monoclinic MoIr₅ (010) in C2/m, no. 12, thickness t = 3.8 Å by DFT-r2SCAN -> work function 5.37 eV
orthorhombic K₂PtSb₂ (100) in Cmcm, no. 63, thickness t = 10.3 Å by DFT (LDA) -> work function 2.90 eV